Simulation summary

A surface Hf atom (bonded to 6 O, and to Cl of the adsorbate; 1.5 Å below the adsorbate-free surface's top heavy atom; one of 2 alike) beside reacted SiMeCl3 (split into CH3Cl2Si (on Hf and O) and Cl (on Hf)) on hydroxylated monoclinic HfO2(-111) surface (2.3 terminal OH/nm², 2.3 bridging OH/nm²) (surface coverage 0.76 nm⁻²) was studied in HSE06 ΔSCF on r2SCAN+rVV10 geometries (remark: its lab check passed, but had no case like this; other products may be lower; less sure for a transition metal in a compound), where its core-level Hf 4f7/2 binding-energy shift (relative to the substrate's own line) equals 0.09 eV.